DFT results

## α-cristobalite SiO2(101) with 4.9 single silanols per nm², band of the O-H stretch of hydrogen-bonded OH bonded to Si (the higher in wavenumber of 2 such; one mode per cell) at the reacting site after the step O-Ru(EtCp)* + N2H4 → O-Ru(NHNH2)* + EtCpH (earlier: Ru(EtCp)(dmpd) binds at O-H and loses dmpd as Hdmpd; dmpd = 2,4-dimethylpentadienyl), 1.6 nm² cell
rev-vdW-DF2 results
remark: such values missed their lab check in r2SCAN+rVV10; the product may have lower forms
harmonic wavenumber: 3337 cm-1

## aminated monoclinic HfO₂(001) with 3.8 bridging NH₂ and 3.8 bridging OH per nm², band of the O-H stretch of hydrogen-bonded OH bonded to two Hf (3 modes per cell) at the reacting site before the step N-H* + MoO2Cl2 → N-MoO2Cl* + HCl, computational cell 1.1 nm² in area
rev-vdW-DF2 results
remark: such values missed their lab check in r2SCAN+rVV10
harmonic wavenumber (intensity-weighted mean): 2900 cm-1